Calculated properties

crystal  symmetry  method  result
TiNbAl  Imm2  DFT (PBEsol)  ν_VRH 0.310; polycrystalline longitudinal sound velocity 6.295 km/s; aggregate shear-wave velocity VS 3.301 km/s; Debye temperature ΘD from the average sound velocity 431.4 K
orthorhombic AuPd  No. 59  AM05  density of states within about 0.2 eV of the Fermi energy 0.947 states/eV per atom